Computed values

| formula | symmetry | theory | computed band-gap energy [eV] |
|---|---|---|---|
| gamma-sodium ferrite | - | HSE | 4.50 |
| AuIn2AsTe2 | I-42m | r²SCAN | 1.07 |